DD-r2SCANH predicts that MgMoN2 (space group P63/mmc) (+2% uniaxial strain along [0001], other dimensions held) has a theoretical band gap of 1.41 eV.